Calculated properties

NiTiGe<sub>2</sub>(100) slab [Pmn2<sub>1</sub>], 5.8 Å film by DFT (LDA) → density of states N(E) averaged over approximately E<sub>F</sub> ± 0.2 eV 0.796 states/eV per atom
tantalum diselenide [P6<sub>3</sub>/mmc] by DFT (LDA) → density of states N(E) averaged over approximately E<sub>F</sub> ± 0.2 eV 0.823 states/eV per atom